Simulation summary

* rhombohedral CdMgSTe in R3m: MS1 mean electron mass 0.19 electron masses
* trigonal NiPb2F6 in P-3m1, constrained to the Ba2NiF6 lattice: r²SCAN mean electron mass 1.20 electron masses
* Hf2MoWO10 in Pm: PBEsol (remark: doubtful) mean electron mass 0.87 electron masses
* tetragonal Hf2Sr3S7 in I4/mmm, constrained to the Ba3Hf2S7 lattice: HSE06 mean electron mass 0.27 electron masses
* GaAlP2 in P3m1, -1% biaxial strain in the (0001) plane: LDA mean electron mass 0.27 electron masses
* rock-salt SrO in Fm-3m, (110) biaxial strain, ε = +1%: PBEsol (remark: doubtful) mean electron mass 0.51 electron masses [expt.: unstrained SrO (Fm-3m): electron mass 0.77 m_e (polaron, Hall mobility)]
* Ba2Sc2S5 in Ima2, on the lattice of Ba2Lu2S5: PBEsol mean electron mass 0.47 electron masses
* rhombohedral Ti2GaCuO6 in R3, (10-10) biaxial strain, ε = -2.4%: PBEsol (remark: doubtful) mean electron mass 2.49 electron masses